Simulation summary

At the r²SCAN level, As substituting for P (site 3 of 4) in PtSi4P4 (space group P1) (6.25% As) shows a cell length a of 5.114 Å, a b-axis lattice constant of 5.966 Å, a lattice parameter c of 6.158 Å, a mean dopant–neighbour distance over the 4 closest atoms of 2.422 Å and a volumetric strain based on volume per atom of 0.883 %.

According to HSE06, the point defect Co_{V} in A15 V3Pt (on 1 of 24 sublattice sites) has an electronic density of states near the Fermi level (within about 0.4 eV) of 0.749 states/eV per atom.

According to WC, LaYCo2 (space group Amm2) (remark: doubtful: it includes the strain energy of another functional's geometry) has a formation enthalpy of -0.1 eV atom⁻¹.

At the PBEsol+DMFT level, Ni9In2Sb (space group P4/mmm) shows a largest local d moment surviving at long times in the paramagnet of 0.199 Bohr magnetons and a maximum instantaneous local moment of a d shell of 1.004 Bohr magnetons.